[r2SCAN] Mo in Im3̄m, substitutional-interstitial Ru-O pair (Ru on the Mo site), supercell of 108 sites, d_pair = 1.96 Å, no host neighbors in common, CN(O–Mo) = 4: nearest O–Mo separation = 1.97 Å